r2SCAN+rVV10 gives Zn2P2Se6 (space group C2/m) an electron mass within layers of 0.16 m_e, an electron density of states mass of 0.24 m_e, an effective density of conduction states at 300 K of 2.9e+18 per cm³, a distance to the next conduction band of 0.86 eV, a hole mass of 0.61 m_e and a hole mass within layers of 0.43 m_e. DFT (r2SCAN) predicts that the Mg-In-Sn compound Mg5In4Sn2 (space group No. 55) has a mean Bader charge (Mg) of 1.46 e, a mean Bader charge (In) of -1.09 e and a mean Bader charge (Sn) of -1.47 e.